Computed values

## adsorbate-free Cu(111) surface, ordered monolayer of the phosphonic acid C6H7O3P (R-PO(OH)2 → RPO3H* + ½ H2, R = phenyl), molecules packed at 3.64 per nm², 1 to a cell
r²SCAN+rVV10 on rev-vdW-DF2 geometries results
remark: not checked against measurements
reaction energy per molecule relative to the uncoated surface and gas-phase molecules (negative = favorable): -1.95 eV
work function of the bare surface: 4.95 eV